Calculated properties

1. α-cristobalite SiO2(101) with 4.9 single Si-OH groups per nm², reaction O-Fe(C5H5)* + H2S → O-Fe(SH)* + CpH (co-reactant's ligand exchange; following O-H* + FeCp2 → O-Fe(C5H5)* + CpH; the grafted Fe is bonded to one O and one OH of the surface), 1.63 nm² simulation cell: HSE06-D3(BJ)//r2SCAN+rVV10 (remark: r2SCAN+rVV10 missed its lab check on barriers) activation barrier (from the adsorbed state) 0.54 eV, transition-state energy (relative to the separated reactants) -0.02 eV, reverse barrier (from the adsorbed products) 0.73 eV, overall barrier (largest rise from any state to a later one, desorption included) 0.79 eV
2. germanium (100) surface in the 2×1 reconstruction with one hydrogen atom at each end of every dimer, etch step (*Ge)2(*GeH)GeH + HF(g) + H2O(g) → (*Ge)2GeHF + *GeH2 + H2O(g) (HF breaking the Ge-Ge dimer bond, with H2O as the proton's relay), lateral cell size: 1.28 nm²: HSE06-D3(BJ)//r2SCAN+rVV10 with a ωB97M-V cluster correction (remark: r2SCAN+rVV10 missed its lab check on barriers) activation barrier (from the adsorbed state) 1.64 eV
3. (0001)-oriented β-Si3N4 capped with Cl and NH at respective areal densities of 6.0 and 6.0 per nm², etch step (*N)2(*NH)SiCl + HF(g) + HF(g) → (*N)(*NH)SiClF + *NH + HF(g) (HF breaking the Si-N back bond (to *N), with a second HF as the proton's relay), lateral cell size: 1.50 nm²: HSE06-D3(BJ)//r2SCAN+rVV10 (remark: r2SCAN+rVV10 missed its lab check on barriers; a higher saddle may lie on the way; the saddle covers only a later part of the step) activation barrier (from the adsorbed state) 2.26 eV, transition-state energy (relative to the separated reactants) 1.74 eV